Computed values

We ran r2SCAN+rVV10 on Pb2Bi2Te5 (space group P-3m1) and found that its calculated E_g is 0.0 eV.
When Rb2MnCl5 (space group Cmcm) (double counting: following, kelvin: 600) is calculated with PBEsol+DMFT at 600 K, the share of the density of states projected onto magnetic ions at the poorer edge of that gap is 43 %.
We ran PBE on BeCN2 (space group Pna2_1) and found that its magnetic moment per atom is 0.0 μ_B/atom.
When CsPdSb (space group P4/nmm) is calculated with PBE, the average volume per atom is 44 Å³ per atom.